| crystal | symmetry | case | theory | remark | result | lab value |
|---|---|---|---|---|---|---|
| SrPd5 | P6/mmm | (11-21) surface | DFT-r2SCAN | - | workfunction 4.2 eV | - |
| Mo6NiZn3N2 | P21 | compare: mixture | DFT (LDA) | - | LDA equilibrium volume 12.24 Å3/atom; LDA formation energy -0.361 eV atom⁻¹ | - |
| Ba7Ru8O32 | P1 | - | DFT-r2SCAN | - | shear modulus 14 GPa; Young's modulus 38 GPa | - |
| Sr9O8S | P-3m1 | - | DFT-r2SCAN | - | shear modulus 55 GPa; Young's modulus 136 GPa | - |
| ordered SrSe0.75S0.25 | Pm-3m | - | r2SCAN+rVV10 | - | density ρ 4.34 g cm⁻³; signed distance to the hull of all other phases (positive above) 10 meV atom⁻¹; E_coh 4.77 eV atom⁻¹ | - |
| Ho2O2Te | I4/mmm | - | r2SCAN+rVV10 | 4f levels left out | calculated bandgap 1.4 eV | - |
| PtCu | Fd-3m | (331) surface | DFT-r2SCAN | - | surface energy σ 1.9 J m-2 | - |
| Y2GaHf3N3(31-1) | C2/m | - | DFT-r2SCAN | - | surface energy σ 1.5 J m-2 | - |
| MgGaS2Cl | P321 | - | r2SCAN+rVV10 | - | magnetic moment 0.0 μB per atom | - |
| Ga3AsSe3 | Pmm2 | - | DFT-HSE06 | - | calculated bandgap 1.5 eV | Ga2.25As0.75Se2.25 (alloy, sphalerite, F-43m): band gap 1.7 eV (conductivity and Hall vs temperature) |
| Ba3O(TeO3)2 | P2/c | - | DFT-r2SCAN | - | magnetic moment 0.0 μB per atom | - |
| Zr5Pt2In4 | Cmmm | - | DFT-r2SCAN | - | mean atomic volume 21 Å3/atom | - |
| ThMo6S8 | R-3 | - | DFT-HSE06 | - | calculated min. direct gap 1.56 eV; calculated band gap with SOC 1.36 eV | - |
| CsLaZnTe3(011) | Cmcm | - | r2SCAN+rVV10 | - | surface energy σ 0.4 J m-2 | - |
| BaPaN2 | P6_3/mmc | - | r2SCAN+rVV10 | - | surface energy for the energetically favored orientation and termination 0.81 J m-2; Φ (lowest-energy face, lowest-energy termination) 3.32 eV | - |
| Cs2W2O7 | Cmce | - | r2SCAN+U+rVV10 | - | E_form -2.3 eV atom⁻¹ | - |